[LAK on r²SCAN geometries] a-InGaZnO₄ model prepared by cooling at 3 K/ps, In atom (with a share of the trapped electrons; neighbours O at 2.20, 2.22 and 2.24 Å; nearest metal Zn at 2.96 Å; 3.88 Å from the defect) at interstitial H (charge -1; as a hydroxyl; nearest metals Zn at 2.3 Å, Ga at 2.3 Å, In at 2.5 Å, Ga at 2.8 Å and In at 2.8 Å) (remark: such values missed their lab check, which had only other elements; a learned potential made the glass; it may ionize in a larger cell; metals trap two of the electrons, and in HSE06 such forms are almost never as stable as charge +1): C_Q(¹¹⁵In) = -296 MHz, quadrupolar asymmetry = 0.79